Simulation summary

At the WC level, rhombohedral ordered Cd0.5Zn0.5S(11-20) (space group No. 160) (6.0 Å film) shows an ionization potential (IP) of 6.02 eV.
According to DFT (PBEsol), monoclinic ordered NiGe0.5Si0.5(100) (space group No. 4) (9.2 Å film) has a density of states within about 0.2 eV of the Fermi energy of 0.378 states/eV per atom.